DFT results

| Crystal | Space group | Case | experiment | Functional | Work function [eV] |
|---|---|---|---|---|---|
| CoTeI | - | neutral tellurium-on-iodine antisite ($\mathrm{Te_{I}}$) in a sheet, 36 atoms per supercell | - | PBEsol | 5.0 |
| TiV$_6$Mo$_5$ | - | film, in (010) orientation,, around 13 Å thick, {110} surface in the parent cubic setting, substitutional Ta on the outermost V sites | - | r2SCAN | 4.9 |
| (110)-oriented orthorhombic Mn$_3$Pt$_2$Ni$_5$ surface | Pmmm | 4.2-Å-thick slab | - | LDA | 4.9 |
| (10$\bar{1}$0)-oriented rhombohedral Ti$_2$Ni$_3$Cu$_3$ surface | R32 | 5.9-Å-thick slab | - | PBEsol | 4.4 |
| Ca2Mg2Cu | R-3m | (11-20) surface, 10.4 Å film | - | HISS | 3.3 |
| (110)-oriented tetragonal NiZnAl$_4$ surface | I4$_1$/amd | 10.2-Å-thick slab | - | r2SCAN | 4.5 |
| (100)-oriented orthorhombic TiAl$_2$ surface | Pmmn | 4.6-Å-thick slab | - | PBEsol | 3.9 |
| CaRuCuSi2 | I-4m2 | (100) surface, 8.0 Å film | - | PBEsol | 4.0 |
| (001)-oriented orthorhombic YPdGa surface | Pnma | 11.3-Å-thick slab | - | PBEsol | 3.2 |
| Hf5In | P-62m | (10-10) surface, 4.7 Å film | - | LDA | 3.1 |
| (100)-oriented tetragonal YTaGe surface | P4/nmm | 4.0-Å-thick slab | - | PBEsol | 3.3 |
| (110)-oriented CsCl-type FeSi surface | - | 5.8-Å-thick slab | - | r2SCAN | 4.9 |
| (11$\bar{2}$0)-oriented hexagonal WMo$_2$Ru$_3$ surface | P$\bar{6}$m2 | 5.5-Å-thick slab | - | LDA | 4.7 |
| (11$\bar{2}$0)-oriented rhombohedral Ru surface | R$\bar{3}$m | 4.0-Å-thick slab | Ru (P63/mmc): work function 4.52 eV (mean of literature values, surface cleanliness less certain) | PBEsol | 4.5 |
| (10$\bar{1}$0)-oriented hexagonal ZrAu$_2$Al surface | P6$_3$/mmc | 3.8-Å-thick slab | - | PBEsol | 4.1 |
| (10$\bar{1}$0)-oriented rhombohedral Ca$_4$RhAu$_3$ surface | R$\bar{3}$m | 7.2-Å-thick slab | - | r2SCAN | 2.8 |
| (110)-oriented orthorhombic Ti$_3$ZnAl surface | Cmcm | 7.6-Å-thick slab | - | LDA | 3.7 |
| Rh2Sn3 | P63/mmc | (11-20) surface, 8.3 Å film | - | r²SCAN+D3(BJ)-ATM | 4.5 |
| ZrNb2N | P4/nmm | (100) surface, 9.8 Å film | - | r²SCAN+SOC | 3.4 |
| (100)-oriented tetragonal Zr$_2$AuGe$_2$ surface | P4/mbm | 6.8-Å-thick slab | - | rev-vdW-DF2 | 3.7 |
| (010)-oriented monoclinic PtAgO$_2$ surface | C2/m | 7.7-Å-thick slab | - | r2SCAN | 5.3 |
| (010)-oriented monoclinic RuBiAs surface | P2$_1$/c | 9.7-Å-thick slab | - | r²SCAN+SOC | 4.4 |
| TaNbN2 | P-6m2 | (11-20) surface, 5.9 Å film | - | r2SCAN | 4.3 |
| ZrTiCu | - | film, in (110) orientation,, ca. 9 Å thick | - | HISS | 4.1 |